Task: estimate the LDA on r2SCAN+rVV10 geometries result for an isolated slab with 6 metal-atom layers built from bulk P42/nmc ZrO2 in the (110) orientation (indexed in a 3.6 × 3.6 × 5.2 Å basis, double-sided HF adsorption, 1 per side per 26 Å² cell) (remark: not checked against measurements; the bare film is only metastable; it may have no barrier to the lower form; only metastable).
Answer: energy change from the bare film (per HF taken up, negative if favorable) -2.649 eV

Task: estimate the PBEsol on HSE06 geometries result for Zr on the Ga site paired with Zn on the Ga site (Zr_Ga–Zn_Ga) in beta-Ga2O3 (charge +1, spin 1/2, on the Ga site with 4 O at a mean 1.84 Å and the Ga site with 6 O at a mean 2.00 Å, about C1 symmetry, nucleus: Ga with 6 O at 1.92 to 2.06 Å, 2.02 Å from the atom with the most spin) (remark: the sign means little, as η is near 1).
Answer: quadrupole coupling eQVzz/h of ⁶⁹Ga -8.14 MHz

Task: estimate the r²SCAN result for B-doped GaP (F-43m, 7.7×10²⁰ cm⁻³, 3.12% of Ga sites substituted) (periodic dopants in the neutral charge state, lattice vectors of the r2SCAN-relaxed undoped host) (remark: not checked against measurements).
Answer: mean linear lattice strain if the cell were freed -0.519 %, linear lattice strain per dopant density -6.73 Å³ and theoretical change in the band gap from the dopants' lattice strain alone -0.026 eV

Q: What does r²SCAN give for GaSb (space group F-43m) (in compression along [110], other stresses relaxed)?
A: The true compressive stress (at 0.8% compressive strain) is 0.72 GPa, the true compressive stress (at 2% compressive strain) is 1.89 GPa, the true compressive stress (at 4% compressive strain) is 3.99 GPa, the true compressive stress (at 6% compressive strain) is 6.26 GPa, the true compressive stress (at 8% compressive strain) is 8.68 GPa and the true compressive stress (at 10% compressive strain) is 11.3 GPa.

Task: estimate the r2SCAN+rVV10 result for the reaction Ge-H* + GaMe3 → Ge-Me* + GaHMe2 (ligand's swap with surface hydrogen) on Ge(100) (2×1) surface with two H per dimer, one on each dimer atom (A = 1.28 nm² per surface cell) (remark: not checked against measurements).
Answer: adsorption energy before reaction (negative if bound) -0.53 eV, reaction energy (from the separated reactants to the separated products) 0.02 eV, reaction energy (from the separated reactants to the adsorbed products, before desorption) -0.49 eV and desorption energy of the gaseous product 0.51 eV

Q: What does CCSD(T)//ωB97X-D3(BJ) give for the Cl-loss channel forming BCl(NC4H8)⁻ in DEA to gaseous BCl2(NC4H8) (ligand: pyrrolidino) (remark: not checked against measurements)?
A: The thermochemical threshold energy at 0 K is 4.57 eV.

Q: What does ωB97X-D3(BJ) give for the gas-phase abstraction TaH3Cp2 + O → TaH2Cp2 + OH?
A: The reaction entropy at 298 K and 1 bar is 30.3 J/(mol K) and the zero-point contribution to the reaction enthalpy is -3.8 kJ/mol.

Q: What does PBE0-D3(BJ)//ωB97X-D3(BJ) give for the reactant complex of the gas-phase ligand exchange Cu(P(CH3)3)(acac) + AlCl3 → Cu(P(CH3)3)Cl + Al(acac)Cl2 (singlet; acac: acetylacetonate) (remark: not checked against measurements)?
A: The enthalpy at 298 K relative to the separated reactants is -212.1 kJ/mol.

Q: What does DD-r2SCAN give for Y on La's site next to a vacancy of O in hexagonal La2O3 (space group P-3m1) (in its lowest form at each charge) (remark: its two charges lie on unlike sites or axes; not checked against measurements)?
A: The transition level above valence band (+2/+1) is 4.35 eV, the pressure coefficient of the transition level's height above the valence band (+2/+1) is 6 meV/GPa and the pressure coefficient of the transition level's depth below the conduction band (+2/+1) is -3 meV/GPa.

Task: estimate the PBEsol on HSE06 geometries result for Li on the Ga site paired with In on the Ga site (Li_Ga–In_Ga) in wurtzite GaN (space group No. 186) (charge 0, spin 1, about C1 symmetry, nucleus: In with 4 N at 2.09 to 2.12 Å, part of the defect, 3.81 Å from the atom with the most spin) (remark: the isotropic part lacks core polarization).
Answer: isotropic ¹¹⁵In hyperfine coupling a -23.6 MHz and axial ¹¹⁵In hyperfine coupling b (A∥ = a + 2b) 3.50 MHz

Task: estimate the r2SCAN on r2SCAN+rVV10 geometries result for an N atom (bonded to 2 C and Hf, and to Mo of the surface; one of 3 alike) of intact adsorbed Hf(NEt2)4 on pristine molybdenum (110) substrate (adsorbed at a surface density of 0.65 × 10¹⁴ per cm²).
Answer: Bader charge of N (ground state) -1.26 e, Bader charge of N (with the core hole, counting its charge) -1.20 e and adsorbate's gain of Bader electrons with the core hole (which overstates the charge transfer) 0.61

Q: What does PBE0-D3(BJ)/SMD//B3LYP-D4 give for the wet-etch step in which HF in water breaks the Al-N bond of the AlN cluster model AlCl2(H2O)-NHAl(OH)2(H2O) (pathway with the entering group first bound to the metal, at 1 M etchant with 3 more explicit waters) (remark: this method missed its lab check; includes the metal's uptake of water; the metal may hold too few waters; forms with a further bridge, which can be much lower, were left out)?
A: The Gibbs energy of the reactant complex relative to the separated reactants (25 °C) is -14.8 kJ/mol, the Gibbs energy of the first transition state relative to the separated reactants (Al-F forms and H transfer, 25 °C) is 11.3 kJ/mol, the Gibbs energy of the intermediate relative to the separated reactants (with the bond whole and a new group other than water on the metal, 25 °C) is -33.9 kJ/mol, the Gibbs energy of the second transition state relative to the separated reactants (Al-N breaks, 25 °C) is 15.1 kJ/mol and the Gibbs energy of the product complex relative to the separated reactants (25 °C) is -83.8 kJ/mol.

Q: What does ωB97M-V//r2SCAN+rVV10 give for the reaction Hf(NMe2)* + F* + HNMe2(g) → Hf(NMe2)2* + HF(g) at a top Hf atom (originally bonded to 6 F) on amorphous HfOF2 (1.39 nm² cell) (remark: not checked against measurements; one site of one small amorphous model)?
A: The reaction energy of the ligand's uptake is 0.50 eV.

Q: What does LAK on r2SCAN geometries give for an O atom (bonded to 1 In and 2 Ga at 1.85 to 2.20 Å) in amorphous oxide with a metal composition of In:Ga:Zn = 1:4:1 (non-defective cell, melt-quench realization 3) (remark: such values missed their lab check; a learned potential made the glass)?
A: The quadrupole coupling C_Q of ¹⁷O is 5.22 MHz.

Task: estimate the transition-state theory on HSE06-D3(BJ)//r2SCAN+rVV10 result for the reaction Ga(C2H5)3(g) + H* → Ga(C2H5)2* + C2H6(g) (exchange with a surface group; the molecule's C atom bonds to the surface group's H atom, and the rest of the molecule stays on the surface) at a surface In atom on H-terminated InN(0001) (3/4 ML H, 1.30 nm² supercell) (remark: not checked against measurements).
Answer: log10 of the rate constant of crossing the barrier in s⁻¹ (from the adsorbed state, 400 °C) 3.7, log10 of the rate constant of crossing the barrier in s⁻¹ (from the adsorbed state, 550 °C) 5.4 and log10 of the rate constant of crossing the barrier in s⁻¹ (from the adsorbed state, 700 °C) 6.5

Task: estimate the harmonic transition-state theory on r2SCAN+rVV10//rev-vdW-DF2 result for the reaction Ni(CH2CHCH2)(Cp)* → Ni(CH2CHCH)(Cp)* + H* on Al/Ni-terminated NiAl(110) precovered with 4.3 C2H5 per nm² (in-plane cell area 0.94 nm²) (remark: the same calculation in rev-vdW-DF2 missed its lab check on clean surfaces' barriers; the layer rearranges into a higher form than its reference, and a lower one may exist; may be too fast, as any rise to the separated fragments isn't counted).
Answer: log10 of the forward rate constant in s⁻¹ (200 °C) 0.7, log10 of the forward rate constant in s⁻¹ (300 °C) 2.7, log10 of the forward rate constant in s⁻¹ (400 °C) 4.1 and log10 of the reaction probability per collision from the gas (300 °C, if the layer doesn't block it) -8.7

Task: estimate the r2SCAN-D4//ωB97X-D3(BJ) result for the product complex of the gas-phase silylation TaH3Cp2 + SiH4 → TaH3(SiH3)Cp + CpH (singlet state) (remark: not checked against measurements).
Answer: enthalpy at 298 K relative to the separated reactants 57.2 kJ/mol

Task: estimate the HSE06 ΔSCF on r2SCAN+rVV10 geometries result for a Si atom (bonded to C and 3 Cl, and to O of the surface) of intact adsorbed SiMeCl3 on hydroxylated monoclinic HfO2(-111), with 2.3 terminal OH and 2.3 bridging OH per nm² (coverage 0.76 per nm²) (remark: its lab check passed, but had no case like this; at best metastable, as a reacted form is lower).
Answer: core-level Si 2p3/2 binding energy (from the vacuum level of the adsorbate-free surface, calibrated to one measured line) 108.26 eV

Task: estimate the r²SCAN result for C on Al's site next to Cl on O's site in alpha-Al2O3 (space group R-3c) (in its lowest form at each charge) (remark: not checked against measurements).
Answer: transition level above valence band (+2/+1) 3.13 eV, pressure coefficient of the transition level's height above the valence band (+2/+1) -26 meV/GPa and pressure coefficient of the transition level's depth below the conduction band (+2/+1) 75 meV/GPa

Task: estimate the LAK ΔSCF on r2SCAN geometries result for a Zn atom (neighbours O at 1.93, 1.95 and 2.02 Å; H at 1.66 Å; nearest metal Zn at 2.92 Å; 1.66 Å from the defect) at an O vacancy holding one H (charge -1; as H on metal; the missing O was bonded to 1 Ga and 2 Zn; nearest metals Zn at 1.4 Å, Ga at 1.6 Å, Zn at 2.3 Å, Zn at 3.2 Å and Zn at 3.3 Å) in gallium zinc oxide (amorphous, 1 Ga per 2 Zn) (remark: not checked against measurements; a learned potential made the glass; metals trap two of the electrons, and in HSE06 such forms are almost never as stable as charge +1; without the cell's charged background, about 0.2 eV higher per unit of positive charge).
Answer: core-level Zn 2p binding-energy shift (relative to its element's mean in the defect-free film) -0.19 eV

Q: What does r2SCAN+rVV10 give for a loss peak (mostly the P-H stretch of PH bonded to Ga, In and P) in the infrared difference spectrum (after less before, reacting groups only, field normal to the surface, 20 cm-1 line width) of the step PH3(g) + H* → PH2* + H2(g) (at a surface P atom; with one H on each dimer) on H-covered In0.5Ga0.5P(001) 2×2 surface (in-plane cell area of 1.3 nm²) (remark: not checked against measurements; the product may have lower forms)?
A: The infrared intensity lost (per cell, as that of one line of the same height) is 1.8 km/mol.

Q: What does r2SCAN on HSE06 geometries give for Al on Si's site next to interstitial Li in α-quartz SiO2 (space group P3221) (charge +1, spin 1/2, about C1 symmetry, nucleus: O with 2 Si at 1.60 to 1.64 Å, 2.52 Å from the atom with the most spin) (remark: HSE06, which gave the structure, may spread the hole too far)?
A: The quadrupole coupling eQVzz/h of ¹⁷O is -4.27 MHz and the net spin on the atom (in its Voronoi cell) is 0.106 electrons.

Task: estimate the r2SCAN+rVV10 on r2SCAN geometries result for interstitial Mo in amorphous GeSe (averaged over the lowest-energy site in each cell) (remark: not checked against measurements; a learned potential made the glass).
Answer: transition level above valence band (+2/+1) 0.19 eV and transition level above valence band (+1/0) 0.44 eV

Task: estimate the harmonic transition-state theory on r2SCAN+rVV10//rev-vdW-DF2 result for the reaction Ti(N(CH3)2)2Cl2* + SiCl3* → Ti(N(CH3)2)2Cl* + SiCl4* on Si-terminated C49-TiSi2(021) (axes a < c < b) (remark: the same calculation in rev-vdW-DF2 missed its lab check on barriers; further bonds break past the saddle).
Answer: log10 of the forward rate constant in s⁻¹ (200 °C, per site at unit coverages) -2.2, log10 of the forward rate constant in s⁻¹ (300 °C, per site at unit coverages) 0.5, log10 of the forward rate constant in s⁻¹ (400 °C, per site at unit coverages) 2.5 and log10 of the backward rate constant in s⁻¹ (300 °C, per site at unit coverages) 7.7